Calculated properties

Q: What does r2SCAN meta-GGA give for a Ga atom (neighbours O at 1.78, 1.86 and 1.89 Å; nearest metal In at 2.89 Å; 1.71 Å from the defect) with the most spin in its sphere at an O vacancy (charge +1; the missing O was bonded to 1 In and 2 Ga; nearest metals Ga at 1.7 Å, In at 1.8 Å, Ga at 2.5 Å, Zn at 3.4 Å and In at 3.4 Å) in low-density non-crystalline InGaZnO4 (mass density 5.53 g/cm³) (remark: not checked against measurements; a learned potential made the glass; this method's Ga and In couplings were 30 to 70% too small in two measured radicals; the isotropic part lacks core polarization; this form is never the stable one in HSE06)?
A: The isotropic hyperfine parameter for ⁶⁹Ga is 1159 MHz, the ⁶⁹Ga principal HFCC (smallest in magnitude) is 1099 MHz, the principal ⁶⁹Ga HFCC (middle in magnitude) is 1102 MHz and the largest-magnitude principal value of the ⁶⁹Ga hyperfine tensor is 1277 MHz.